[BLYP] AcHgO6I (space group #149), neutral native I interstitial, 27-atom cell, chemical potentials of the pure elements (remark: doubtful: it includes the strain energy of another functional's geometry): formation energy = 4.21 eV
[HISS] YScCu2O4 (11-20) (space group #164), film thickness 6.7 Å: electron affinity = 1.38 eV
[AM05] Ba2ZnIn (110) (space group #225), film thickness 14.5 Å: work function = 1.48 eV
[optB86b-vdW] HfIr2Zn (space group #225): density of states within about 0.2 eV of the Fermi level = 0.120 states/eV per atom
[hybrid DFT (HSE06)] In5N2As2Sb (010) (space group #8), film thickness 6.0 Å: ionization energy = 5.33 eV
[DFT (LDA)] Hf4AuGeN2 (11-20) (space group #187), film thickness 6.4 Å (remark: doubtful): density of states within about 0.2 eV of the Fermi level = 0.544 states/eV per atom
[DFT (PBEsol)] Ge3Si6C (space group #160): volume = 18.8 Å³ per atom
[HSEsol] MnAlB (010) (space group #12), film thickness 4.4 Å: magnetic moment = 0.89 μB per atom
[DFT (r2SCAN)] KBH4 (space group P42/nmc), (100) surface, 7.0 Å film: calculated band gap = 5.91 eV
[r²SCAN+D3(BJ)] ZrS2 (space group #166), two-dimensional crystal, thickness of 3 layers: cleavage energy = 0.33 J/m²
[optB86b-vdW] SrHfO3 (space group #167), Sb substitutional on Hf, on 1 of 6 sublattice sites (remark: doubtful: it includes the strain energy of another functional's geometry): substitution energy = 7.82 eV
[PET-OMat-S (machine-learned potential)] Ta6Ru5Rh (100) (space group #12), film thickness 18.7 Å: surface energy = 2.75 J/m²
[hybrid DFT (HSE06)] TiMnS4 (space group #10), I substitutional on S (next to 1 Mn and 2 Ti), on 1 of 24 sublattice sites: net spin moment of the cell = 19 μB, largest spin moment on one atom = 3.620 μB
[mBEEF] Ba2Se3 (110) (space group #109), film thickness 12.8 Å (remark: doubtful: it includes the strain energy of another functional's geometry): surface energy = 0.34 J/m²
[DFT (r2SCAN)] Fe2Pt (space group #62), neutral vacancy on the Fe sublattice (site 2 of 2), 24-atom supercell, Pt-rich conditions (remark: doubtful: the cells may differ in a second way, such as a distortion that only some of them made, so their differences needn't come from the stated change): formation energy = 1.21 eV
[DFT (r2SCAN)] ordered Ga0.875Al0.125P0.5As0.5 (space group #160), neutral As-on-P antisite (site 2 of 4), 48-atom supercell: mean outward shift of the defect site's first shell of neighbours = 0.062 Å, largest shift of a host atom = 0.067 Å
[PBEsol+DMFT] MgCu2V2O8 (space group #12) (remark: not the ground state): largest lasting moment of a d shell in the paramagnet = 0.779 μB, largest instantaneous moment of a d shell = 1.439 μB
[HSE03] Rh2ZnIn5 (001) (space group #84), film thickness 3.6 Å: calculated band gap = 0.00 eV
[r²SCAN-L] TiRuIrSn (space group #119), neutral Ru-on-Sn antisite, 32-atom supercell: density of states within about 0.4 eV of the Fermi level = 0.388 states/eV per atom
[hybrid DFT (HSE06)] In2AlN2As (space group Imm2), (100) surface, 5.5 Å film (remark: doubtful: it includes the strain energy of another functional's geometry): surface energy = 1.03 J/m²
[DFT (r2SCAN)] YScAgCu (space group #99), Cd substitutional on Cu, on 1 of 8 sublattice sites: lattice constant a = 3.426 Å, lattice constant c = 7.018 Å, mean distance from the doped site to its 13 nearest neighbours = 3.146 Å, change in volume per atom = 1.634 %
[hybrid DFT (HSE06)] AgNiO2, thin film exposing the (100) face, around 10 Å in thickness, indices relative to the ordered structure's axes, outermost O exchanged for Se (remark: doubtful): work function = 4.98 eV
[hybrid DFT (HSE06)] tetragonal BaTiO3: calculated widest gap near the Fermi level = 3.284 eV, calculated gap between filled and empty levels = 3.284 eV; vs observed: band gap 3.2 eV (tetragonal, approximate)
[TM] VMo (space group #221), Nb substitutional on vanadium, on 1 of 16 sublattice sites: density of states within about 0.4 eV of the Fermi level = 0.848 states/eV per atom
[GAM] chalcopyrite CuInS2 (space group #122), Hf substitutional on Cu, on 1 of 8 sublattice sites: net spin moment of the cell = 0.909 μB, largest spin moment on one atom = 0.385 μB
[DFT (r2SCAN)] CeIrIn5 (space group #123), Ga substitutional on In (12-fold site), on 1 of 20 sublattice sites (remark: doubtful): net spin moment of the cell = 4.047 μB
[DFT (r2SCAN)] V8Mo4Cr (110) (space group #12), film thickness 7.6 Å: mean distance to the nearest neighbour = 2.460 Å, distance between the film's outermost nuclei = 6.898 Å, shortest distance between two atoms = 2.368 Å
[rev-vdW-DF2] ordered Ba0.5Ca0.5As (11-20) (space group #187), film thickness 14.2 Å (remark: doubtful: it includes the strain energy of another functional's geometry): surface energy = 0.86 J/m²
[HISS] MgZr6Sn (space group #187): density of states within about 0.4 eV of the Fermi level = 0.544 states/eV per atom
[r²SCAN+SOC] SrPdP (11-20) (space group #194), film thickness 4.1 Å: work function = 3.13 eV
[hybrid DFT (HSE06)] LiCaBi (100) (space group #62), film thickness 11.5 Å (remark: doubtful: the cell's symmetry or starting geometry may have kept it from a lower structure): ionization energy = 3.70 eV
[r²SCAN+D3(BJ)-ATM] Li2AcBS4 (space group #121): electron effective mass = 0.44 electron masses